Simulation summary

merenskyite (PdTe2), -3% isotropic strain within the (0001) plane by GGA-PBEsol -> lattice constant a 3.918 Å, lattice constant c 5.261 Å, density 8.587 g/cm³, mean distance to the nearest neighbour 2.677 Å, shortest distance from Pd to its first shell of neighbours 2.677 Å, longest distance from Pd to its first shell of neighbours 2.677 Å [experiment: unstrained PdTe2 (CdI2 type, P-3m1): density = 8.29 g/cm³ (polycrystal); unstrained PdTe2 (merenskyite, P-3m1): a = 4.037, c = 5.132 Å]
InAlN2 (P3m1), at 10 gigapascals by GGA-PBEsol -> lattice constant a 3.241 Å, lattice constant c 5.369 Å, density 5.774 g/cm³, mean distance to the nearest neighbour 1.920 Å, shortest distance from In to its first shell of neighbours 2.063 Å, longest distance from In to its first shell of neighbours 2.134 Å